formula  symmetry  theory  result
ZrPd6Si4  P-6m2, #187  r2SCAN  occupation n_4d per Zr atom 3.0; mean energy of the filled zirconium 4d states measured from the Fermi level -2.42 eV; occupation n_4d per Pd atom 9.3; mean energy of the filled palladium 4d states measured from the Fermi level -4.20 eV; occupation n_3p per Si atom 2.8; mean energy of the filled silicon 3p states measured from the Fermi level -4.35 eV
C16H10O10Zn2  P-1, #2  r2SCAN+rVV10  occupation n_3d per Zn atom 9.9; Zn 3d-band center vs. VBM (occupied states) -4.74 eV; occupation n_1s per H atom 0.6; H 1s-band center vs. VBM (occupied states) -6.49 eV; occupation n_2p per C atom 2.6; C 2p-band center vs. VBM (occupied states) -5.11 eV
Tb6FeBi2  P-62m, #189  r2SCAN+rVV10  occupation n_6p per Bi atom 3.7; mean energy of the filled bismuth 6p states measured from the Fermi level -2.97 eV
CdSeO4  Pmn21  r2SCAN  occupation n_4d per Cd atom 9.9; Cd 4d-band center vs. VBM (occupied states) -5.76 eV; occupation n_4p per Se atom 1.4; Se 4p-band center vs. VBM (occupied states) -5.17 eV; occupation n_2p per O atom 4.9; O 2p-band center vs. VBM (occupied states) -2.17 eV
LaY2Ni3In3  Amm2, #38  r2SCAN  occupation n_3d per Ni atom 8.9; mean energy of the filled nickel 3d states measured from the Fermi level -1.64 eV; occupation n_5s per In atom 1.2; mean energy of the filled indium 5s states measured from the Fermi level -5.83 eV; occupation n_5p per In atom 2.3; mean energy of the filled indium 5p states measured from the Fermi level -2.44 eV
Cs3MgH5  I4/mcm, #140  r2SCAN  occupation n_5p per Cs atom 6.0; Cs 5p-band center vs. VBM (occupied states) -8.63 eV; occupation n_1s per H atom 1.6; H 1s-band center vs. VBM (occupied states) -1.73 eV
LaTaN3  C2/m  r2SCAN  occupation n_5d per La atom 1.4; La 5d-band center vs. VBM (occupied states) -3.45 eV; occupation n_4f per La atom 0.2; La 4f-band center vs. VBM (occupied states) -2.36 eV; occupation n_5d per Ta atom 2.7; Ta 5d-band center vs. VBM (occupied states) -4.22 eV
Sc5Si2As  I4/mcm, #140  r2SCAN  occupation n_4p per As atom 4.1; mean energy of the filled arsenic 4p states measured from the Fermi level -3.55 eV
Ag4BiP10  R3m, #160  r2SCAN  occupation n_3p per P atom 3.5; mean energy of the filled phosphorus 3p states measured from the Fermi level -4.87 eV
CrTa4S8  P6_3/mmc, #194  r2SCAN  occupation n_3d per Cr atom 4.8; mean energy of the filled chromium 3d states measured from the Fermi level -3.04 eV; occupation n_5d per Ta atom 4.0; occupation n_3p per S atom 4.5; mean energy of the filled sulfur 3p states measured from the Fermi level -4.13 eV
Rh4Zn3Si  I4/mmm, #139  r2SCAN  occupation n_4d per Rh atom 8.6; mean energy of the filled rhodium 4d states measured from the Fermi level -2.53 eV; occupation n_3d per Zn atom 10; mean energy of the filled zinc 3d states measured from the Fermi level -7.08 eV; occupation n_3p per Si atom 2.8; mean energy of the filled silicon 3p states measured from the Fermi level -4.66 eV
VRhPt4  Cmc21  r2SCAN  occupation n_3d per V atom 3.7; mean energy of the filled vanadium 3d states measured from the Fermi level -2.46 eV; occupation n_4d per Rh atom 8.2; mean energy of the filled rhodium 4d states measured from the Fermi level -2.92 eV; occupation n_5d per Pt atom 8.9; mean energy of the filled platinum 5d states measured from the Fermi level -3.80 eV
Cu8Zn2Ga  Immm, #71  r2SCAN  occupation n_3d per Cu atom 9.8; mean energy of the filled copper 3d states measured from the Fermi level -3.26 eV; occupation n_3d per Zn atom 10; mean energy of the filled zinc 3d states measured from the Fermi level -7.48 eV; occupation n_4s per Ga atom 1.4; mean energy of the filled gallium 4s states measured from the Fermi level -7.23 eV
In5Sn4Bi2  C2/m, #12  r2SCAN  occupation n_5p per Sn atom 2.3; mean energy of the filled tin 5p states measured from the Fermi level -3.09 eV; occupation n_6s per Bi atom 1.8; mean energy of the filled bismuth 6s states measured from the Fermi level -10.79 eV; occupation n_6p per Bi atom 3.1; mean energy of the filled bismuth 6p states measured from the Fermi level -2.56 eV
Mg3CuIn  C2/m, #12  r2SCAN  occupation n_3d per Cu atom 9.8; mean energy of the filled copper 3d states measured from the Fermi level -3.42 eV; occupation n_5s per In atom 1.5; mean energy of the filled indium 5s states measured from the Fermi level -5.88 eV; occupation n_5p per In atom 3.4; mean energy of the filled indium 5p states measured from the Fermi level -2.62 eV
Mg2Cu  I4/mcm, #140  r2SCAN  occupation n_3d per Cu atom 9.8; mean energy of the filled copper 3d states measured from the Fermi level -3.33 eV